- non-crystalline SiCN hydrogenated to 39 at.% H (cell formula Si36N22C28H54), reaction Si-N + H2O → Si-OH + H-N of one molecule with one Si-N bond, Si bonded to 2 N and 2 C is attacked and N bonded to 1 H and 2 Si leaves, its remaining bonds at 116° and 118° to the one 1.77 Å bond chosen for a low TS: PBE0-D3(BJ) on r2SCAN+rVV10 geometries (remark: not checked against measurements; the glass is a bond-switching model) pre-reactive complex energy relative to the separated reactants (free molecule and empty glass) -0.41 eV
- porous organosilicate glass (SiCOH) with a CH3:Si ratio of 2:3 (Si27C18O45H54 model), reaction Si-O + HF → Si-F + H-O of one molecule with one Si-O bond, for one 1.64 Å Si–O bond selected for low transition-state energy, attacked Si coordinated by 3 O and 1 C, leaving O by 2 Si, Si–O–Si angle 128°: r2SCAN on r2SCAN+rVV10 geometries (remark: not checked against measurements; the glass is a bond-switching model) pre-reactive complex energy relative to the separated reactants (free molecule and empty glass) -0.27 eV
- ordinary-density a-SiO2 constructed with a bond-switching algorithm, reaction Si-O + H2O → Si-OH + H-O of one molecule with one Si-O bond, a single typical 1.6 Å bond between the attacked Si (bound to 4 O) and the leaving O (bound to 2 Si, bond angle 156°): r2SCAN+rVV10 (remark: not checked against measurements; the glass is a bond-switching model) pre-reactive complex energy relative to the separated reactants (free molecule and empty glass) -0.55 eV